DFT results

ordered HgSe<sub>0.5</sub>Te<sub>0.5</sub>(100) surface (space group Pmn2<sub>1</sub>), slab thickness = 4.5 Å by HSE06 => E<sub>vac</sub> − E<sub>CBM</sub> 3.7 eV
Cd<sub>3</sub>S<sub>2</sub>Te(010) surface (space group Imm2), slab thickness = 19.3 Å by HSE06 => E<sub>vac</sub> − E<sub>CBM</sub> 4.1 eV
ordered Mg<sub>0.2</sub>Cd<sub>0.8</sub>O(100) surface (space group I-4), slab thickness = 3.9 Å by HSE03 => E<sub>vac</sub> − E<sub>CBM</sub> 4.6 eV
BaSrRu<sub>2</sub>O<sub>6</sub>(100) surface (space group I-42m), slab thickness = 5.6 Å by HSE06 (remark: doubtful) => E<sub>vac</sub> − E<sub>CBM</sub> 3.6 eV
Ag<sub>2</sub>CdGeSe<sub>3</sub>Te(010) surface (space group Cm), slab thickness = 12.6 Å by GGA-PBEsol => E<sub>vac</sub> − E<sub>CBM</sub> 4.7 eV
CsRhSe<sub>2</sub>(11-20) surface (space group P-3m1), slab thickness = 7.7 Å by HISS => E<sub>vac</sub> − E<sub>CBM</sub> 2.3 eV
Li<sub>2</sub>O(001) surface (space group P4<sub>2</sub>/mnm), slab thickness = 9.2 Å by HSE06 => E<sub>vac</sub> − E<sub>CBM</sub> 1.4 eV
ordered Mg<sub>0.5</sub>Zn<sub>0.5</sub>O(100) surface (space group Pna2<sub>1</sub>), slab thickness = 5.7 Å by HSE06 => E<sub>vac</sub> − E<sub>CBM</sub> 2.8 eV
Sc<sub>2</sub>Te<sub>3</sub>(010) surface (space group C2/m), slab thickness = 12.2 Å by LDA => E<sub>vac</sub> − E<sub>CBM</sub> 4.4 eV
TiS<sub>2</sub>I<sub>2</sub> (space group C2/m), 2D sheet, 3-layer slab by HSE06+D3 => E<sub>vac</sub> − E<sub>CBM</sub> 4.6 eV
NaLuSe2 (space group R-3m), (11-20) surface, 10.0 Å film by LDA => E<sub>vac</sub> − E<sub>CBM</sub> 3.3 eV
SnBr<sub>2</sub> (space group P-3m1), 2D sheet, thickness 1 layer by MS2 => E<sub>vac</sub> − E<sub>CBM</sub> 4.1 eV
HfZrS<sub>3</sub>Se (space group C2/m), 2D sheet, 5-layer slab by HSEsol => E<sub>vac</sub> − E<sub>CBM</sub> 5.2 eV
MgBrAt (space group C2/m), 2D sheet, thickness 1 layer by r²SCAN+D3(BJ) => E<sub>vac</sub> − E<sub>CBM</sub> 2.3 eV
RaCd<sub>2</sub>As<sub>2</sub>(11-20) surface (space group P-3m1), slab thickness = 9.1 Å by GGA-PBEsol => E<sub>vac</sub> − E<sub>CBM</sub> 3.4 eV
AgZnPO<sub>4</sub>(100) surface (space group I-4), slab thickness = 7.7 Å by r²SCAN => E<sub>vac</sub> − E<sub>CBM</sub> 4.5 eV